Simulation summary

With r2SCAN, we obtain for a neutral Mg interstitial in Mg3Cd3S4Te2 in Cm (36-atom cell) a net spin magnetisation per cell of 0.000 μ_B and a maximum site-projected spin moment of 0.000 μ_B.

Calculations on germanium at the molybdenum position (GeMo) in 3R-MoS₂ (1/16 substitution) with r2SCAN+rVV10 (remark: doubtful: the moment doesn't fit the electron count, so bands are partly filled on this k-mesh) yield a net spin magnetisation per cell of 1.763 μ_B and a maximum site-projected spin moment of 0.202 μ_B.

With PBEsol, we obtain for lead at the lithium position (PbLi) in LiNbO3-type LiUO₃ (1/8 substitution) a net spin magnetisation per cell of 9 μ_B and a maximum site-projected spin moment of 0.958 μ_B.

With AK13, we obtain for Si substituting for P (site 3 of 3) in Al3NP2 in P-4m2 (1 in 16) (remark: doubtful) a net spin magnetisation per cell of 0.335 μ_B and a maximum site-projected spin moment of 0.088 μ_B.

With LDA, we obtain for a neutral F interstitial in Mg3Zn5S5Se3 in P3m1 (48-atom cell) (remark: doubtful) a net spin magnetisation per cell of 0.001 μ_B and a maximum site-projected spin moment of 0.000 μ_B.

With r2SCAN+D4, we obtain for a neutral Cu vacancy in CsCuCdSe2 in C2/m (30-atom cell) a net spin magnetisation per cell of 0.995 μ_B and a maximum site-projected spin moment of 0.102 μ_B.

With TASK, we obtain for neutral hydrogen at an interstitial site (Hᵢ) in TiTa₃O₆ (titanium tantalum oxide) in R3̄, no. 148 (supercell size: 40 atoms) a net spin magnetisation per cell of 1 μ_B and a maximum site-projected spin moment of 0.257 μ_B.

Calculations on a neutral aluminum-on-titanium antisite (AlTi) in TiAl₂Cl₈ (titanium aluminum chloride) in C2/c, no. 15 (supercell size: 44 atoms) with r2SCAN+D3(BJ) yield a net spin magnetisation per cell of 7 μ_B and a maximum site-projected spin moment of 1.640 μ_B.

Calculations on nickel at the copper position (NiCu) (site 3 of 3) in Cu₃Ga₃Se₂Te₄ in C2, no. 5 (16.7% Ni doping) with PBEsol (remark: doubtful: the moment doesn't fit the electron count, so bands are partly filled on this k-mesh) yield a net spin magnetisation per cell of 0.611 μ_B and a maximum site-projected spin moment of 0.335 μ_B.

Calculations on a neutral missing rubidium atom (VRb) (site 1 of 3) in FrRb₃Te₂ (francium rubidium telluride) in P4̄m2, no. 115 (supercell size: 24 atoms) with MGGAC yield a net spin magnetisation per cell of 1.004 μ_B and a maximum site-projected spin moment of 0.098 μ_B.

With r2SCAN+D4, we obtain for Te substituting for I (site 2 of 2) in Na5BrI4 in I4/mmm (1 in 12) a net spin magnetisation per cell of 1 μ_B and a maximum site-projected spin moment of 0.630 μ_B.

Calculations on Rh substituting for Ge in rutile GeO2 in P42/mnm (1 in 16) with PBEsol yield a net spin magnetisation per cell of 1 μ_B and a maximum site-projected spin moment of 0.497 μ_B.